Computed values

## CdI2-type NiO$_2$
r²SCAN+D3(BJ) results
calculated smallest direct gap: 1.396 eV